Compound  System  Functional  TS bond distance of the Br–Br bond cleaved in the reaction [Å]
Ge(100)-(2×1), with one H on each dimer atom  etch step Br2(g) → Br (on a further H) + Br (on the site's own Ge and its neighbour Ge), with the surface's Ge-Ge (the named bond) and Ge-H parted, which frees HBr (the first reaction of Br2 near the Ge-Ge dimer bond of (*Ge)2(*GeH)GeBr), 1.28 nm² cell  r²SCAN+rVV10  2.47